{"formula": "Sc6Mg2Co", "sg": "Amm2", "xc": "r²SCAN", "Bader volume averaged over Sc sites [Å^3]": 18.2, "Bader volume averaged over Mg sites [Å^3]": 30.2, "Bader volume averaged over Co sites [Å^3]": 32.0}